Relaxed structures from a DFT study of these cases:
- an O vacancy with added 2 F near the interface of nitrided SiO2 on the polar faces of 4H-SiC
- an O vacancy near the interface of nitrided SiO2 on the polar faces of 4H-SiC

They can include metastable forms and reference structures, such as a clean host or a free molecule. Learned potentials proposed many of the starting structures, and made any amorphous part.

A periodic cell (C83F2H3N13O61Si122, charge +2), relaxed in r2SCAN:
284
Lattice="11.0972 0 0 -0.4268 11.089 0 -0.4669 -0.38 26.8402" pbc="T T T"
C 7.989 0.708 0.543
C 2.03 2.062 0.71
C 6.34 6.514 0.742
C 3.284 7.281 0.671
C 0.22 7.942 0.666
C 10.135 2.942 0.791
N 5.009 1.381 0.923
C 1.22 5.056 0.861
N 8.383 8.79 0.886
N 5.41 9.573 0.864
N 2.456 10.257 0.941
N 10.548 10.975 0.896
N 7.098 3.61 0.969
N 4.195 4.284 0.972
N 9.252 5.827 1.005
Si 7.11 10.018 1.237
Si 1.581 0.334 1.347
Si 9.73 1.142 1.294
Si 6.686 1.904 1.34
Si 3.759 2.588 1.35
Si 5.034 7.866 1.266
Si 2 8.569 1.323
Si 10.052 9.298 1.28
Si 0.768 3.33 1.415
Si 8.781 4.135 1.417
Si 5.843 4.775 1.426
Si 2.947 5.508 1.418
Si 8.056 7.082 1.393
Si 4.145 10.767 1.35
Si -0.154 6.245 1.454
C 1.583 0.381 3.245
C 9.69 1.135 3.207
C 6.714 1.859 3.239
C 4.995 7.774 3.186
C 2 8.496 3.218
C 10.133 9.238 3.201
C 7.133 10.031 3.178
C 4.147 10.737 3.245
C 3.717 2.593 3.255
C 0.75 3.335 3.288
C 8.835 4.089 3.292
C 5.859 4.829 3.297
C 2.885 5.564 3.29
C -0.116 6.289 3.31
C 7.981 7.058 3.273
Si 8.839 10.494 3.835
Si 6.28 0.146 3.871
Si 3.29 0.875 3.885
Si 0.302 1.609 3.877
Si 8.409 2.357 3.88
Si 5.428 3.092 3.892
Si 2.456 3.83 3.905
Si 10.549 4.562 3.912
Si 7.559 5.329 3.911
Si 4.585 6.064 3.896
Si 1.593 6.787 3.898
Si 9.693 7.541 3.896
Si 6.703 8.304 3.851
Si 3.715 9.015 3.858
Si 0.723 9.748 3.866
C 8.841 10.479 5.746
C 6.28 0.138 5.776
C 3.294 0.874 5.784
C 0.304 1.607 5.773
C 8.416 2.35 5.777
C 5.437 3.093 5.785
C 2.452 3.834 5.793
C 10.553 4.569 5.795
C 7.562 5.324 5.796
C 4.585 6.064 5.787
C 1.592 6.792 5.791
C 9.692 7.538 5.786
C 6.697 8.284 5.763
C 3.715 9.005 5.767
C 0.732 9.736 5.767
Si 1.587 0.371 6.394
Si 9.696 1.108 6.388
Si 6.713 1.858 6.411
Si 3.734 2.599 6.407
Si 0.743 3.334 6.402
Si 8.84 4.082 6.4
Si 5.859 4.822 6.414
Si 2.883 5.561 6.408
Si -0.12 6.301 6.403
Si 7.984 7.047 6.409
Si 5 7.781 6.411
Si 2.014 8.511 6.417
Si 10.123 9.256 6.405
Si 7.134 9.997 6.399
Si 4.148 10.728 6.409
C 1.585 0.368 8.279
C 9.691 1.106 8.27
C 6.708 1.865 8.304
C 3.736 2.607 8.29
C 0.738 3.339 8.286
C 8.829 4.091 8.275
C 5.851 4.824 8.305
C 2.88 5.565 8.289
C -0.13 6.313 8.28
C 7.983 7.049 8.303
C 4.994 7.78 8.304
C 2.007 8.515 8.316
C 10.122 9.265 8.302
C 7.129 9.999 8.297
C 4.141 10.731 8.308
Si -0.114 -0.104 8.941
Si 7.991 0.629 8.938
Si 5.004 1.367 8.944
Si 2.041 2.08 8.893
Si 10.098 2.836 8.867
Si 7.136 3.592 8.937
Si 4.151 4.329 8.95
Si 1.17 5.096 8.891
Si 9.275 5.806 8.927
Si 6.278 6.546 8.942
Si 8.417 8.773 8.939
Si 5.425 9.494 8.947
Si 3.292 7.279 8.956
Si 0.296 8.023 8.953
Si 2.434 10.236 8.957
C 10.085 2.839 10.717
C -0.111 -0.087 10.849
C 7.988 0.638 10.838
C 4.995 1.373 10.84
C 2.049 2.072 10.755
C 7.139 3.601 10.831
C 1.165 5.113 10.751
C 9.276 5.809 10.821
C 6.276 6.549 10.835
C 8.416 8.787 10.829
C 5.412 9.488 10.844
C 4.148 4.336 10.856
C 3.276 7.275 10.857
C 0.278 8.025 10.859
C 2.421 10.236 10.864
Si 0.725 3.346 11.162
Si 8.865 4.08 11.438
Si 7.992 7.054 11.435
Si 1.587 0.404 11.523
Si 9.704 1.156 11.46
Si 6.699 1.882 11.463
Si 3.703 2.613 11.48
Si 5.863 4.83 11.491
Si 2.84 5.549 11.503
Si -0.125 6.287 11.501
Si 4.978 7.756 11.497
Si 1.979 8.504 11.498
Si 10.114 9.291 11.492
Si 7.115 10.004 11.465
Si 4.133 10.734 11.473
C 0.741 3.326 12.885
C 6.693 1.884 13.342
C 8.909 4.062 13.336
C 8.009 7.058 13.287
C 7.108 10.003 13.347
C 4.137 10.719 13.35
C 9.72 1.182 13.372
C 3.695 2.622 13.381
C 5.911 4.833 13.397
C 2.825 5.508 13.434
C -0.125 6.259 13.449
C 4.961 7.719 13.405
C 1.968 8.491 13.375
C 10.11 9.325 13.394
C 1.595 0.423 13.504
Si 0.359 1.849 13.929
Si 8.406 2.386 13.933
Si 2.21 3.746 13.912
Si -0.374 4.394 13.918
Si 7.669 5.341 13.933
Si 3.681 8.99 13.942
Si 6.257 0.156 13.962
Si 3.338 0.898 14.03
Si 5.426 3.135 14.021
Si 9.673 7.597 13.979
Si 6.694 8.242 13.955
Si 8.79 10.564 13.974
Si 4.55 5.962 14.074
Si 1.566 6.745 14.109
Si 0.716 9.751 14.094
C 0.732 3.314 15.212
H 6.696 8.165 15.419
F 8.431 2.442 15.53
O 7.962 5.467 15.538
O 3.65 0.995 15.642
O 3.489 8.948 15.56
O 8.542 10.743 15.592
N 6.253 0.326 15.694
O 4.551 5.655 15.701
N 9.496 7.797 15.683
N 5.413 3.091 15.769
N 0.741 9.437 15.83
N 1.639 6.809 15.876
Si 5.083 1.457 16.326
H 0.714 3.292 16.3
Si 2.142 8.452 16.327
Si 7.642 -0.199 16.544
Si 8.98 6.338 16.457
O 10.359 5.464 16.696
Si -0.622 8.795 16.721
Si 5.032 4.487 16.759
F 6.987 9.434 17.115
Si 0.611 6.266 17.196
O 6.139 5.179 17.718
O 0.032 7.698 17.732
O 7.791 0.775 17.803
O 3.932 3.915 17.839
O 8.214 6.783 17.774
O 2.604 8.447 17.847
O 9.772 9.726 17.838
O 4.914 1.501 17.933
O 1.167 5.66 18.609
Si 6.88 6.34 18.57
O 0.309 0.664 18.849
Si 4.019 2.586 18.785
O 5.941 7.633 18.804
O 2.539 1.997 19.018
Si 10.026 10.495 19.242
Si 7.607 0.381 19.371
Si 2.476 8.859 19.398
O 2.096 10.429 19.413
O 6.02 10.335 19.524
Si 1.74 0.747 19.611
O 9.027 -0.21 19.823
O 7.466 5.754 19.946
Si 5.532 8.804 19.85
Si 0.696 6.371 20.037
O 10.16 6.211 20.131
O 1.426 7.836 20.102
O 3.936 8.752 20.059
O 7.441 1.771 20.168
O 4.676 2.824 20.23
O -0.365 9.806 20.568
Si 8.829 5.524 20.786
O 8.97 3.905 20.959
O 1.417 0.862 21.209
O 6.202 8.378 21.254
Si 7.947 2.721 21.393
O 1.222 5.636 21.389
Si 5.154 2.623 21.759
Si 0.214 10.657 21.847
O 6.571 3.386 21.959
O 5.446 1.074 22.166
O 8.582 6.208 22.223
O 7.591 10.407 22.177
O 8.671 1.818 22.532
Si 6.603 9.197 22.57
O 10.529 0.002 22.804
O 3.996 3.124 22.757
O 1.273 9.885 22.807
Si 8.976 0.304 23.014
Si 1.317 5.776 22.988
O 5.312 9.82 23.311
O 2.372 6.919 23.437
Si 5.276 0.252 23.548
Si 7.742 6.636 23.511
O 1.843 4.375 23.569
O 7.347 8.189 23.551
O 6.413 5.718 23.667
O -0.075 6.135 23.724
O 3.714 0.235 23.881
Si 3.199 3.66 24.041
Si 2.041 10.353 24.159
O 8.615 0.004 24.586
O 4.6 7.316 24.733
O 6.127 0.899 24.794
O 4.213 4.678 24.795
Si 5.31 5.858 24.823
O 8.652 6.517 24.828
Si 3.004 7.53 24.778
O 2.579 9.057 24.948
O 1.51 0.12 25.138
O 2.662 2.533 25.078
Si 10.147 6.044 25.074
O -0.048 2.15 25.202
O 8.272 2.379 25.35
Si 7.596 0.879 25.5
O 10.015 4.469 25.467
Si 1.432 1.649 25.665
Si 9.744 2.91 25.803
O 2.525 6.697 26.118
O -0.265 7.154 26.111
O 6.148 5.858 26.21
H 0.799 4.677 26.611

A periodic cell (C83F2H3N13O61Si122), relaxed in r2SCAN:
284
Lattice="11.0972 0 0 -0.4268 11.089 0 -0.4669 -0.38 26.8402" pbc="T T T"
C 7.986 0.703 0.549
C 2.029 2.059 0.714
C 3.288 7.288 0.694
C 0.21 7.947 0.684
C 10.132 2.938 0.798
C 6.342 6.515 0.754
N 5.006 1.378 0.925
C 1.218 5.058 0.865
N 8.375 8.787 0.886
N 5.407 9.567 0.866
N 2.451 10.25 0.942
N 10.545 10.971 0.897
N 7.096 3.607 0.971
N 4.195 4.284 0.972
N 9.252 5.823 1.005
Si 9.73 1.135 1.309
Si 5.029 7.853 1.279
Si 1.995 8.551 1.331
Si 10.047 9.289 1.293
Si 7.105 10.008 1.253
Si 1.578 0.325 1.36
Si 6.681 1.903 1.353
Si 3.759 2.589 1.362
Si 0.766 3.332 1.426
Si 8.779 4.135 1.43
Si 5.843 4.777 1.435
Si 2.946 5.515 1.426
Si 8.05 7.076 1.401
Si 4.14 10.758 1.361
Si -0.157 6.25 1.464
C 1.578 0.379 3.25
C 9.684 1.134 3.214
C 6.71 1.857 3.243
C 4.994 7.773 3.196
C 1.993 8.498 3.228
C 10.126 9.239 3.208
C 7.129 10.029 3.184
C 4.143 10.734 3.249
C 3.713 2.592 3.259
C 0.747 3.334 3.293
C 8.832 4.088 3.297
C 5.856 4.828 3.301
C 2.884 5.564 3.294
C -0.119 6.288 3.316
C 7.981 7.057 3.276
Si 8.838 10.487 3.844
Si 6.277 0.141 3.877
Si 3.287 0.87 3.891
Si 0.3 1.605 3.885
Si 8.408 2.353 3.888
Si 5.427 3.09 3.898
Si 2.454 3.829 3.912
Si 10.548 4.561 3.921
Si 7.558 5.329 3.919
Si 4.584 6.063 3.903
Si 1.592 6.787 3.905
Si 9.691 7.539 3.903
Si 6.7 8.298 3.857
Si 3.711 9.006 3.862
Si 0.722 9.739 3.872
C 6.275 0.139 5.78
C 3.289 0.874 5.786
C 0.299 1.608 5.777
C 8.412 2.351 5.782
C 5.432 3.094 5.788
C 2.448 3.835 5.796
C 10.549 4.57 5.8
C 7.558 5.325 5.801
C 4.58 6.064 5.791
C 1.588 6.792 5.795
C 9.689 7.539 5.79
C 6.695 8.284 5.767
C 3.711 9.005 5.771
C 0.727 9.738 5.771
C 8.836 10.481 5.752
Si 1.58 0.372 6.396
Si 9.689 1.111 6.392
Si 6.707 1.86 6.414
Si 3.727 2.601 6.41
Si 0.735 3.336 6.406
Si 8.833 4.085 6.404
Si 5.852 4.824 6.418
Si 2.876 5.564 6.412
Si -0.127 6.306 6.406
Si 7.979 7.052 6.413
Si 4.994 7.785 6.413
Si 2.007 8.515 6.417
Si 10.117 9.26 6.407
Si 7.128 10 6.402
Si 4.141 10.73 6.41
C 1.582 0.368 8.279
C 9.688 1.107 8.273
C 6.706 1.864 8.305
C 3.733 2.605 8.29
C 0.735 3.339 8.289
C 8.827 4.09 8.278
C 5.847 4.823 8.307
C 2.877 5.564 8.291
C -0.132 6.312 8.283
C 7.98 7.048 8.306
C 4.991 7.78 8.306
C 2.004 8.515 8.316
C 10.119 9.265 8.304
C 7.126 9.998 8.299
C 4.138 10.73 8.309
Si -0.119 -0.101 8.936
Si 7.986 0.632 8.934
Si 4.997 1.369 8.94
Si 2.034 2.082 8.888
Si 10.093 2.839 8.867
Si 7.13 3.594 8.934
Si 4.143 4.33 8.946
Si 1.163 5.098 8.889
Si 9.269 5.809 8.924
Si 6.271 6.549 8.939
Si 0.291 8.026 8.948
Si 8.412 8.776 8.935
Si 5.419 9.498 8.942
Si 3.285 7.282 8.951
Si 2.427 10.238 8.951
C 10.085 2.838 10.718
C -0.113 -0.089 10.848
C 7.987 0.637 10.837
C 4.993 1.371 10.839
C 2.044 2.073 10.751
C 7.136 3.598 10.831
C 1.162 5.11 10.752
C 9.274 5.807 10.821
C 6.274 6.547 10.835
C 8.414 8.784 10.83
C 5.411 9.487 10.843
C 4.145 4.333 10.856
C 3.274 7.274 10.857
C 0.277 8.024 10.859
C 2.419 10.234 10.863
Si 0.731 3.338 11.157
Si 9.705 1.151 11.449
Si 8.866 4.075 11.428
Si 7.993 7.049 11.426
Si 1.589 0.401 11.507
Si 6.7 1.875 11.451
Si 3.704 2.606 11.467
Si 5.864 4.825 11.479
Si 2.842 5.545 11.49
Si -0.123 6.283 11.488
Si 4.979 7.752 11.485
Si 1.981 8.5 11.488
Si 10.115 9.286 11.481
Si 7.117 9.999 11.453
Si 4.135 10.729 11.461
C 0.733 3.331 12.882
C 6.688 1.883 13.338
C 8.902 4.064 13.335
C 8.004 7.057 13.286
C 7.106 10.004 13.343
C 4.133 10.717 13.346
C 9.717 1.182 13.369
C 3.689 2.619 13.377
C 5.905 4.832 13.395
C 2.821 5.509 13.43
C -0.131 6.262 13.447
C 4.957 7.719 13.402
C 1.964 8.492 13.374
C 10.107 9.324 13.392
C 1.591 0.424 13.501
Si 6.255 0.152 13.943
Si 0.36 1.847 13.916
Si 8.405 2.382 13.919
Si 2.211 3.744 13.897
Si -0.377 4.393 13.901
Si 7.665 5.337 13.92
Si 6.692 8.241 13.942
Si 3.682 8.987 13.93
Si 3.336 0.895 14.014
Si 5.424 3.13 14.001
Si 9.672 7.593 13.964
Si 8.791 10.562 13.959
Si 4.549 5.96 14.057
Si 1.565 6.741 14.09
Si 0.716 9.751 14.077
C 0.732 3.313 15.205
H 6.698 8.169 15.408
F 8.425 2.434 15.522
O 7.954 5.466 15.535
O 3.646 0.99 15.636
O 3.49 8.942 15.556
O 8.544 10.733 15.587
N 6.251 0.322 15.686
O 4.55 5.657 15.696
N 9.498 7.793 15.678
N 5.408 3.087 15.761
N 0.74 9.437 15.826
N 1.631 6.805 15.871
Si 5.078 1.452 16.306
H 0.716 3.292 16.294
Si 2.138 8.446 16.306
Si 8.973 6.339 16.444
Si 7.641 -0.198 16.524
Si 5.026 4.483 16.739
O 10.347 5.462 16.712
Si -0.62 8.791 16.707
F 6.987 9.443 17.125
Si 0.604 6.268 17.186
O 6.126 5.174 17.717
O 0.028 7.699 17.733
O 7.793 0.776 17.791
O 3.93 3.913 17.834
O 8.204 6.785 17.765
O 2.599 8.44 17.835
O 9.777 9.722 17.835
O 4.91 1.494 17.921
O 1.159 5.663 18.608
Si 6.871 6.339 18.553
Si 4.015 2.579 18.765
O 5.928 7.632 18.798
O 0.291 0.673 18.853
O 2.531 1.994 19.001
Si 10.018 10.492 19.234
Si 7.6 0.378 19.351
Si 2.465 8.857 19.378
O 2.078 10.428 19.394
O 6.008 10.338 19.515
Si 1.731 0.748 19.598
O 9.014 -0.222 19.814
Si 5.521 8.807 19.838
O 7.454 5.759 19.936
Si 0.684 6.376 20.03
O 3.925 8.761 20.047
O 10.146 6.215 20.126
O 1.418 7.841 20.097
O 7.435 1.766 20.155
O 4.66 2.804 20.222
O -0.373 9.813 20.567
Si 8.815 5.524 20.776
O 8.956 3.902 20.942
O 1.419 0.864 21.199
O 6.19 8.384 21.243
Si 7.933 2.718 21.38
O 1.202 5.649 21.389
Si 5.141 2.617 21.751
Si 0.209 10.667 21.843
O 6.557 3.388 21.938
O 5.449 1.074 22.167
O 8.566 6.195 22.216
O 7.594 10.399 22.172
O 8.651 1.817 22.522
Si 6.6 9.193 22.564
O 3.982 3.117 22.747
O 10.522 0.021 22.793
O 1.265 9.894 22.804
Si 8.966 0.306 23.014
Si 1.297 5.78 22.993
O 5.314 9.821 23.305
O 2.346 6.923 23.443
O 1.833 4.373 23.549
Si 7.73 6.62 23.511
O 7.342 8.177 23.535
Si 5.277 0.252 23.552
O 6.399 5.709 23.661
O -0.098 6.123 23.725
O 3.712 0.236 23.867
Si 3.186 3.658 24.035
Si 2.039 10.355 24.159
O 8.604 -0.002 24.581
O 4.591 7.313 24.692
O 6.128 0.896 24.794
O 4.204 4.674 24.776
Si 5.298 5.858 24.825
O 8.638 6.501 24.821
Si 2.994 7.522 24.788
O 2.585 9.06 24.933
O 1.508 0.124 25.13
O 2.648 2.531 25.066
Si 10.136 6.041 25.093
O -0.054 2.144 25.206
O 8.274 2.366 25.348
Si 7.595 0.87 25.519
O 10.005 4.459 25.462
Si 1.426 1.647 25.679
Si 9.741 2.904 25.82
O 2.528 6.7 26.117
O -0.283 7.142 26.114
O 6.132 5.859 26.204
H 0.797 4.682 26.615

A periodic cell (C83F2H3N13O61Si122), relaxed in r2SCAN:
284
Lattice="11.0972 0 0 -0.4268 11.089 0 -0.4669 -0.38 26.8402" pbc="T T T"
C 7.995 0.708 0.536
C 2.037 2.057 0.721
C 3.295 7.288 0.69
C 0.214 7.947 0.672
C 10.139 2.935 0.797
C 6.345 6.52 0.756
N 5.013 1.385 0.925
C 1.23 5.061 0.874
N 8.382 8.793 0.881
N 5.412 9.574 0.864
N 2.458 10.256 0.943
N 10.552 10.975 0.898
N 7.104 3.616 0.966
N 4.202 4.29 0.978
N 9.262 5.827 0.998
Si 7.111 10.017 1.248
Si 9.736 1.138 1.308
Si 6.69 1.91 1.345
Si 5.034 7.861 1.277
Si 2.002 8.556 1.32
Si 10.054 9.293 1.288
Si 1.585 0.328 1.367
Si 3.766 2.595 1.364
Si 0.774 3.335 1.426
Si 8.788 4.141 1.423
Si 5.851 4.784 1.438
Si 2.955 5.521 1.433
Si 8.058 7.082 1.395
Si 4.146 10.767 1.36
Si -0.148 6.254 1.462
C 9.69 1.145 3.213
C 6.717 1.871 3.239
C 4.999 7.788 3.195
C 1.998 8.51 3.223
C 10.132 9.251 3.206
C 7.135 10.043 3.18
C 4.148 10.748 3.249
C 1.584 0.39 3.254
C 3.719 2.604 3.261
C 0.753 3.346 3.293
C 8.839 4.101 3.293
C 5.863 4.841 3.303
C 2.891 5.577 3.298
C -0.112 6.302 3.314
C 7.987 7.07 3.272
Si 8.843 10.501 3.842
Si 6.283 0.156 3.875
Si 3.293 0.884 3.893
Si 0.306 1.618 3.886
Si 8.414 2.368 3.886
Si 5.433 3.104 3.898
Si 2.46 3.844 3.913
Si 10.554 4.576 3.918
Si 7.565 5.343 3.916
Si 4.591 6.079 3.904
Si 1.598 6.802 3.905
Si 9.696 7.554 3.9
Si 6.705 8.313 3.853
Si 3.715 9.021 3.86
Si 0.728 9.751 3.872
C 6.28 0.162 5.778
C 3.294 0.896 5.788
C 0.305 1.63 5.779
C 8.417 2.374 5.781
C 5.437 3.117 5.787
C 2.453 3.858 5.797
C 10.555 4.593 5.798
C 7.563 5.349 5.798
C 4.585 6.089 5.791
C 1.593 6.816 5.795
C 9.693 7.562 5.788
C 6.699 8.308 5.764
C 3.715 9.028 5.77
C 0.731 9.759 5.772
C 8.841 10.503 5.752
Si 1.585 0.394 6.399
Si 9.694 1.134 6.391
Si 6.711 1.884 6.412
Si 3.732 2.625 6.41
Si 0.741 3.36 6.405
Si 8.839 4.11 6.401
Si 5.856 4.85 6.415
Si 2.881 5.59 6.412
Si -0.122 6.331 6.404
Si 7.982 7.078 6.41
Si 4.998 7.811 6.413
Si 2.013 8.539 6.42
Si 10.122 9.284 6.408
Si 7.132 10.024 6.402
Si 4.145 10.754 6.41
C 1.587 0.398 8.284
C 9.693 1.138 8.273
C 6.709 1.896 8.303
C 3.735 2.637 8.29
C 0.74 3.371 8.288
C 8.832 4.125 8.274
C 5.849 4.858 8.304
C 2.88 5.598 8.293
C -0.127 6.347 8.281
C 7.982 7.084 8.303
C 4.995 7.814 8.308
C 2.01 8.548 8.322
C 10.123 9.297 8.306
C 7.129 10.03 8.3
C 4.143 10.761 8.311
Si -0.114 -0.068 8.94
Si 7.99 0.666 8.932
Si 4.999 1.401 8.938
Si 2.037 2.114 8.889
Si 10.097 2.873 8.863
Si 7.132 3.631 8.924
Si 4.146 4.363 8.944
Si 1.166 5.132 8.887
Si 9.271 5.85 8.916
Si 6.274 6.585 8.939
Si 8.415 8.811 8.937
Si 5.423 9.532 8.948
Si 3.29 7.317 8.957
Si 0.296 8.061 8.951
Si 2.435 10.272 8.96
C 10.087 2.88 10.714
C 7.99 0.681 10.834
C 4.992 1.409 10.836
C 2.045 2.111 10.753
C 7.137 3.648 10.816
C 1.163 5.151 10.751
C 9.274 5.864 10.81
C 6.274 6.593 10.837
C 8.416 8.83 10.834
C -0.109 -0.049 10.855
C 4.145 4.372 10.854
C 3.28 7.316 10.867
C 0.283 8.068 10.864
C 5.417 9.529 10.852
C 2.429 10.275 10.879
Si 0.733 3.378 11.154
Si 9.707 1.193 11.449
Si 6.697 1.925 11.428
Si 8.869 4.133 11.399
Si 7.99 7.1 11.431
Si 1.593 0.44 11.518
Si 3.704 2.645 11.466
Si 5.862 4.87 11.472
Si 2.843 5.586 11.489
Si -0.122 6.328 11.484
Si 4.985 7.797 11.5
Si 1.987 8.543 11.501
Si 10.119 9.328 11.49
Si 7.122 10.048 11.459
Si 4.148 10.771 11.481
C 0.733 3.373 12.879
C 6.685 1.952 13.3
C 8.906 4.143 13.286
C 7.993 7.118 13.296
C 7.114 10.065 13.349
C 9.711 1.231 13.38
C 3.687 2.661 13.377
C 5.897 4.886 13.387
C 2.819 5.553 13.426
C -0.132 6.31 13.44
C 4.964 7.773 13.427
C 1.969 8.538 13.389
C 10.109 9.367 13.405
C 4.16 10.767 13.382
C 1.594 0.466 13.521
Si 8.397 2.47 13.839
Si 0.359 1.896 13.923
Si 2.209 3.79 13.895
Si -0.379 4.443 13.886
Si 7.654 5.391 13.907
Si 6.297 0.236 13.963
Si 3.346 0.938 14.025
Si 5.418 3.188 13.989
Si 9.668 7.634 13.97
Si 6.695 8.317 13.974
Si 3.684 9.035 13.96
Si 8.792 10.603 13.976
Si 4.543 6.011 14.061
Si 1.561 6.78 14.089
Si 0.716 9.789 14.1
C 0.725 3.366 15.202
F 8.369 2.658 15.419
O 7.915 5.508 15.525
H 6.71 8.317 15.456
O 3.683 1.014 15.644
O 3.473 8.968 15.586
O 8.546 10.713 15.616
N 6.383 0.526 15.698
N 5.378 3.159 15.748
O 4.517 5.712 15.701
N 9.477 7.816 15.683
N 1.61 6.818 15.87
N 0.727 9.454 15.85
Si 5.1 1.527 16.3
H 0.705 3.346 16.291
Si 2.122 8.451 16.331
Si 8.936 6.366 16.445
Si 7.841 0.293 16.587
Si 4.973 4.524 16.739
O 10.303 5.477 16.698
Si -0.64 8.8 16.72
Si 0.573 6.263 17.172
F 8.6 1.472 17.351
O 6.069 5.203 17.724
O 0.004 7.691 17.73
O 3.882 3.915 17.828
O 8.153 6.811 17.764
O 4.955 1.542 17.915
O 2.575 8.398 17.865
O 9.73 9.693 17.859
O 6.884 10.615 17.892
O 1.116 5.622 18.584
Si 6.845 6.33 18.577
Si 3.971 2.563 18.742
O 0.269 0.614 18.863
O 2.511 1.898 18.909
O 5.922 7.623 18.899
Si 9.971 10.459 19.261
Si 7.431 0.019 19.437
Si 2.381 8.762 19.419
O 2.069 10.351 19.445
Si 1.719 0.684 19.588
O 8.964 -0.26 19.84
O 7.287 1.569 19.946
O 7.427 5.686 19.927
Si 0.623 6.282 20.024
O 5.848 10.154 20.049
O 10.098 6.061 20.128
O 1.276 7.78 20.092
Si 5.386 8.595 20.08
O 4.524 2.759 20.235
O 3.785 8.517 20.167
O -0.407 9.797 20.595
O 8.888 3.707 20.775
Si 8.769 5.344 20.754
O 1.417 0.843 21.19
Si 7.843 2.518 21.174
O 1.188 5.574 21.376
O 6.015 8.071 21.472
Si 5.092 2.552 21.729
O 6.535 3.281 21.776
Si 0.2 10.657 21.854
O 5.414 1.017 22.166
O 8.531 5.945 22.234
O 7.699 10.072 22.174
O 8.502 1.59 22.332
Si 6.591 9 22.661
O 10.515 0.02 22.805
O 4.005 3.095 22.777
O 1.257 9.879 22.808
Si 8.925 0.154 22.947
Si 1.289 5.725 22.979
O 2.346 6.862 23.424
O 5.399 9.802 23.39
O 1.817 4.316 23.546
Si 7.715 6.421 23.53
Si 5.292 0.22 23.57
O 7.33 7.979 23.63
O 6.37 5.532 23.688
O -0.098 6.098 23.714
O 3.728 0.17 23.882
Si 3.172 3.615 24.047
Si 2.042 10.309 24.166
O 8.533 -0.054 24.524
O 4.591 7.253 24.648
O 6.112 0.927 24.799
O 4.152 4.636 24.828
Si 5.275 5.791 24.836
O 8.631 6.314 24.836
Si 2.996 7.467 24.767
O 2.579 8.999 24.919
O 2.647 2.473 25.061
Si 10.161 5.986 25.095
O 1.526 0.068 25.159
O -0.05 2.062 25.209
O 8.313 2.337 25.309
Si 7.594 0.861 25.489
O 10.11 4.403 25.473
Si 1.433 1.597 25.689
Si 9.771 2.863 25.816
O 2.54 6.669 26.116
O -0.298 7.131 26.1
O 6.114 5.845 26.209
H 0.819 4.685 26.626
